HSE06 on r²SCAN geometries run on amorphous GaZnO_x (Ga/Zn = 5/1), O vacancy (charge +1; the missing O was bonded to 3 Ga and 1 Zn; nearest metals Ga at 1.6 Å, Zn at 2.2 Å, Ga at 2.5 Å, Ga at 2.5 Å and Ga at 3.2 Å) (remark: not checked against measurements; a learned potential made the glass; this form is never the stable one in HSE06) finished: second-moment width √M2 of the full In, Ga and H ESR hyperfine envelope = 138.2 mT, root-mean-square width of the entire electron spin resonance spectrum arising from indium, gallium and hydrogen hyperfine interactions (neglecting the nucleus that broadens it most) = 5.6 mT, participation ratio (PR) of the spin density as a fraction of a roughly 170-atom cell = 0.021
r²SCAN run on low-density amorphous InGaZnO4 (5.53 g/cm³), O vacancy (charge +1; the missing O was bonded to 2 In and 1 Ga; nearest metals In at 1.9 Å, In at 2.2 Å, Ga at 2.9 Å, Ga at 3.2 Å and Zn at 3.2 Å) (remark: not checked against measurements; a learned potential made the glass; this form is never the stable one in HSE06) finished: second-moment width √M2 of the full In, Ga and H ESR hyperfine envelope = 306.8 mT, root-mean-square width of the entire electron spin resonance spectrum arising from indium, gallium and hydrogen hyperfine interactions (neglecting the nucleus that broadens it most) = 164.9 mT, participation ratio (PR) of the spin density as a fraction of a roughly 170-atom cell = 0.052
LAK on r²SCAN geometries run on amorphous InZnO_x (In/Zn = 1/3), O vacancy (charge +1) (remark: not checked against measurements; a learned potential made the glass; such forms are almost never the stable ones; most sites may ionize in a larger cell; some sites ionize in HSE06) finished: SD of the complete ESR hyperfine pattern from In, Ga and H (16-site average) = 140.0 mT, total In, Ga and H hyperfine broadening of the ESR signal (1σ), lowest of 16 sites = 9.0 mT, second-moment width √M2 of the whole EPR spectrum from In, Ga and H hyperfine couplings (highest of 16 sites) = 437.5 mT, 1σ spread over 16 sites in the rms width of the full EPR spectrum due to In, Ga and H hyperfine splittings = 160.3 mT
HSE06 on r²SCAN geometries run on amorphous In-Ga-Zn oxide (In:Ga:Zn = 1:3:2), O vacancy (charge +1; the missing O was bonded to 2 Ga and 2 Zn; nearest metals Zn at 1.4 Å, Ga at 1.8 Å, Zn at 2.3 Å, Ga at 2.3 Å and Ga at 3.4 Å) (remark: not checked against measurements; a learned potential made the glass; this form is never the stable one in HSE06) finished: second-moment width √M2 of the full In, Ga and H ESR hyperfine envelope = 94.2 mT, root-mean-square width of the entire electron spin resonance spectrum arising from indium, gallium and hydrogen hyperfine interactions (neglecting the nucleus that broadens it most) = 4.6 mT, participation ratio (PR) of the spin density as a fraction of a roughly 170-atom cell = 0.035
LAK on r²SCAN geometries run on a-Ga2O3, interstitial H (charge 0; with one electron trapped on metals) (remark: not checked against measurements; a learned potential made the glass; such forms are almost never the stable ones; some sites may ionize in a larger cell) finished: SD of the complete ESR hyperfine pattern from In, Ga and H (4-site average) = 113.7 mT, total In, Ga and H hyperfine broadening of the ESR signal (1σ), lowest of 4 sites = 99.0 mT, second-moment width √M2 of the whole EPR spectrum from In, Ga and H hyperfine couplings (highest of 4 sites) = 134.7 mT, 1σ spread over 4 sites in the rms width of the full EPR spectrum due to In, Ga and H hyperfine splittings = 15.7 mT
HSE06 on r²SCAN geometries run on amorphous In-Ga-Zn-O (In:Ga:Zn = 2:3:1), O vacancy (charge +1; the missing O was bonded to 1 In, 1 Ga and 1 Zn; nearest metals Ga at 1.7 Å, Zn at 2.0 Å, In at 2.1 Å, In at 3.2 Å and Zn at 3.5 Å) (remark: not checked against measurements; a learned potential made the glass; this form is never the stable one in HSE06) finished: second-moment width √M2 of the full In, Ga and H ESR hyperfine envelope = 588.6 mT, root-mean-square width of the entire electron spin resonance spectrum arising from indium, gallium and hydrogen hyperfine interactions (neglecting the nucleus that broadens it most) = 22.9 mT, participation ratio (PR) of the spin density as a fraction of a roughly 170-atom cell = 0.023
r²SCAN run on amorphous InZnO_x (In/Zn = 1/5), interstitial H (charge 0; as H on metal; nearest metals Zn at 1.6 Å, Zn at 1.8 Å, In at 2.7 Å, Zn at 2.9 Å and Zn at 2.9 Å) (remark: not checked against measurements; a learned potential made the glass; the structure isn't a minimum in HSE06; this form is never the stable one in HSE06) finished: second-moment width √M2 of the full In, Ga and H ESR hyperfine envelope = 13.5 mT, root-mean-square width of the entire electron spin resonance spectrum arising from indium, gallium and hydrogen hyperfine interactions (neglecting the nucleus that broadens it most) = 7.1 mT, participation ratio (PR) of the spin density as a fraction of a roughly 150-atom cell = 0.069
r²SCAN run on amorphous InGaO_x (In/Ga = 1/5), O vacancy (charge +1; the missing O was bonded to 3 Ga; nearest metals Ga at 1.8 Å, Ga at 1.8 Å, Ga at 2.1 Å, Ga at 3.6 Å and Ga at 3.7 Å) (remark: not checked against measurements; a learned potential made the glass; this form is never the stable one in HSE06) finished: second-moment width √M2 of the full In, Ga and H ESR hyperfine envelope = 99.2 mT, root-mean-square width of the entire electron spin resonance spectrum arising from indium, gallium and hydrogen hyperfine interactions (neglecting the nucleus that broadens it most) = 13.0 mT, participation ratio (PR) of the spin density as a fraction of a roughly 180-atom cell = 0.034